Q: What does transition-state theory on ωB97M-V//r2SCAN+rVV10 give for the reaction Hf(NEtMe)4 → HfC12H32N4(H)* (in which the surface's O-H bond parts, with what it took from the surface in brackets; Hf(NEtMe)4 = tetrakis(ethylmethylamido)hafnium) at a full inhibitor layer of ethanol (bound by EtOH + OH* → C2H5O* + H2O; 5.9 per nm²), less one molecule per cell, on a-HfO2 with a surface OH coverage of 6.7 per nm² (1.19 nm² periodic slab, gas held at 10 Pa) (remark: not checked against measurements; a product has no bond to the surface, and might desorb; an unconfirmed saddle; crowded by its periodic images; one patch of a glass that a learned potential made; the product can fall back, so it assumes a further step that takes 1 s; with estimated vibrations)?
A: The log10(net TOF / s⁻¹) at 150 °C, without competing reactions is -13.6, the log10(net TOF / s⁻¹) at 250 °C, without competing reactions is -14.5 and the log10(net TOF / s⁻¹) at 350 °C, without competing reactions is -15.2.